Simulation summary

| Crystal | Symmetry | Case | Method | Remark | Result |
|---|---|---|---|---|---|
| MoO3 | Pm-3m | on the lattice of ReO3 | DFT-r2SCAN | - | softest optical mode frequency at q = 0 (negative if unstable) -429.7 1/cm |
| hexagonal LaBe2N2Cl | P-6m2 | - | DFT-PBE | - | electron band mass 0.73 mₑ |
| orthorhombic ZnGeO2 | Cmc21 | in the unit cell of SnGeO2 | DFT (LDA) | - | calculated band-gap energy 0.82 eV |
| trigonal BAlSb2 | P3m1 | - | DFT-r2SCAN | - | volume per atom 23.6 Å3/atom |
| orthorhombic intermetallic Mn3Fe5 | Cmm2 | under 12 GPa pressure | DFT-PBEsol | - | volume per atom 10.2 Å3/atom |
| tetragonal ordered CdS0.4Se0.4Te0.2 | I-4m2 | - | r2SCANh | - | calculated band-gap energy 1.50 eV |
| orthorhombic sodium magnesium selenide Na2MgSe2 | Ibam | -2.4% strain applied along the [001] axis | DFT (LDA) | - | volume per atom 23.8 Å3/atom |
| Ga4Al4NP7 | Cm | - | DFT-PBE | - | volume per atom 19.5 Å3/atom |
| TaNb2CN2 | C2 | +3.6% biaxial strain in the (100) plane, other dimensions held | DFT-PBEsol | doubtful: the k-mesh, or the interpolation on it, may be too coarse | mean density of states in a window of roughly ±0.2 eV centred on EF 0.464 states/eV per atom |
| trigonal TiAsCl | P3m1 | +2% biaxial strain parallel to (0001) | PBE+D3(BJ) | - | ε⊥ (normal to the (0001) plane) -0.893 % |
| rhombohedral hafnium tin sulfide HfSn3S8 | R-3m | -0.5% strain applied along the [1-100] axis | HSE06@PBE | doubtful: the k-points may have missed a band edge, or a crossing of bands | calculated band-gap energy 1.53 eV |
| YScAlN3 | P3m1 | - | r2SCANh | - | calculated lowest direct bandgap 2.567 eV |